Calculated properties

formula & space group & system & functional & remark & result \\
\hline
Mo4InGeC2 & P-6m2 & - & DFT (LDA) & - & DOS within ~0.2 eV of E_F 0.506 states/eV per atom \\
TiWPtAl3 & Amm2 & - & WC & - & DOS within ~0.2 eV of E_F 0.363 states/eV per atom \\
Zr2Ru & P-3m1 & on the lattice of Ta2Ru & HSE12 & - & DOS within ~0.2 eV of E_F 0.815 states/eV per atom \\
TaSe2 & R-3m & +3% biaxial strain in the (0001) plane, other dimensions held & DFT (LDA) & - & DOS within ~0.2 eV of E_F 0.650 states/eV per atom; average Fermi velocity 4.237 10⁵ m/s \\
CaCu3Si & I4mm & on the lattice of CaPt3Si & DFT (LDA) & - & DOS within ~0.2 eV of E_F 0.513 states/eV per atom \\
TaRhCo & P63/mmc & +1.5% biaxial strain in the (0001) plane & MGGAC & - & DOS within ~0.2 eV of E_F 0.975 states/eV per atom \\
Ga5N2AsSb2 & R3m & - & vdW-DF & - & DOS within ~0.2 eV of E_F 0.152 states/eV per atom \\
PbSiC & Cm & - & DFT (PBEsol) & - & DOS within ~0.2 eV of E_F 0.328 states/eV per atom \\
Ag2MnSnSe4 & I-42m & - & PBEsol+SOC & - & DOS within ~0.2 eV of E_F 0.092 states/eV per atom; maximum site-projected spin moment 4.191 μ_B; maximum absolute site-resolved orbital moment m_orb 0.016 μ_B \\
In3Sn & I4/mmm & - & DFT (LDA) & doubtful & DOS within ~0.2 eV of E_F 0.413 states/eV per atom \\
BaLiCuSi & R3m & - & DFT (r2SCAN) & - & DOS within ~0.2 eV of E_F 0.318 states/eV per atom; average Fermi velocity 4.937 10⁵ m/s; ħω_p (directional average) 3.264 eV; basal-plane Drude plasma energy ħω_p 3.677 eV; c-axis Drude plasma frequency 2.216 eV; ρ × λ (directional average) 25.63 10⁻¹⁶ Ω m² \\
Ca2Rh3As & R-3m & - & hybrid DFT (HSE06) & - & DOS within ~0.2 eV of E_F 0.377 states/eV per atom \\
Cu2Zn3O5 & R3m & - & DFT (r2SCAN) & - & DOS within ~0.2 eV of E_F 0.539 states/eV per atom \\
W3VCN & Imm2 & -1.5% biaxial strain in the (010) plane & r2SCAN+rVV10 & - & DOS within ~0.2 eV of E_F 0.369 states/eV per atom \\
IrCoGeSi & Pmn21 & - & HISS+SOC & - & DOS within ~0.2 eV of E_F 0.046 states/eV per atom \\
In3S2 & R-3m & on the lattice of Sc3S2 & r2SCAN+SOC & - & DOS within ~0.2 eV of E_F 0.296 states/eV per atom \\
Hf2Sb & I4/mmm & - & DFT (PBEsol) & - & DOS within ~0.2 eV of E_F 0.820 states/eV per atom; average Fermi velocity 3.365 10⁵ m/s; ħω_p (directional average) 3.927 eV; basal-plane Drude plasma energy ħω_p 3.488 eV; c-axis Drude plasma frequency 4.683 eV; ρ × λ (directional average) 13.35 10⁻¹⁶ Ω m² \\
GeSbTe3 & P2_1/m & at 1 GPa & r2SCAN+rVV10 & doubtful & DOS within ~0.2 eV of E_F 0.524 states/eV per atom \\
LaZnSn2 & P4/nmm & - & PBEsol+U+SOC & - & DOS within ~0.2 eV of E_F 0.435 states/eV per atom \\
ZrCuSn & P6_3mc & +1.5% biaxial strain in the (0001) plane & DFT (r2SCAN) & doubtful & DOS within ~0.2 eV of E_F 0.315 states/eV per atom \\
RhCuAl6 & Fm-3m & - & hybrid DFT (HSE06) & doubtful & DOS within ~0.2 eV of E_F 0.297 states/eV per atom \\
Fe5Ni & P4/mmm & +3% uniaxial strain along [001], other dimensions held & SCAN+rVV10 & not the ground state & DOS within ~0.2 eV of E_F 0.678 states/eV per atom; spin polarization near the Fermi level -59.27 %; maximum site-projected spin moment 2.845 μ_B \\
NbGe2 & Fddd & - & HSEsol+SOC & - & DOS within ~0.2 eV of E_F 0.265 states/eV per atom \\
Ti2NbAl5 & I4/mmm & - & SCAN & - & DOS within ~0.2 eV of E_F 0.556 states/eV per atom \\
HfMnPdRh & F-43m & - & DFT (r2SCAN) & - & DOS within ~0.2 eV of E_F 0.629 states/eV per atom; average Fermi velocity 5.069 10⁵ m/s; spin polarization near the Fermi level 3.58 %; maximum site-projected spin moment 4.252 μ_B \\
Sc2SbSe & R-3m & - & hybrid DFT (HSE06) & - & DOS within ~0.2 eV of E_F 0.385 states/eV per atom; average Fermi velocity 6.046 10⁵ m/s \\
Ta2CoNi3 & R-3m & - & r2SCAN+rVV10 & - & DOS within ~0.2 eV of E_F 1.143 states/eV per atom \\
Mo7Al & Cmmm & - & BLYP & - & DOS within ~0.2 eV of E_F 0.756 states/eV per atom \\
NbCo2Cu & P4/mmm & on the lattice of NbRh2Cu & DFT (r2SCAN) & - & DOS within ~0.2 eV of E_F 1.154 states/eV per atom; average Fermi velocity 2.322 10⁵ m/s; spin polarization near the Fermi level 43.48 %; maximum site-projected spin moment 1.427 μ_B \\
Rh2Ir & Immm & - & DFT (PBEsol) & - & DOS within ~0.2 eV of E_F 1.082 states/eV per atom; average Fermi velocity 5.030 10⁵ m/s; G_Hill 198.0 GPa; Young's modulus (Voigt–Reuss–Hill average) 494.8 GPa; polycrystalline Poisson's ratio ν (Hill average) 0.250; polycrystalline P-wave velocity 6.069 km s⁻¹ \\
GeSn9 & R3m & -1.5% biaxial strain in the (0001) plane & mBEEF & - & DOS within ~0.2 eV of E_F 0.059 states/eV per atom \\
NbSi2 & Cmcm & -1.2% biaxial strain in the (001) plane & DFT (PBEsol) & - & DOS within ~0.2 eV of E_F 0.439 states/eV per atom; total energy per atom referenced to zero strain 3.717 meV/atom; average in-plane stress (tensile positive) -3.326 GPa \\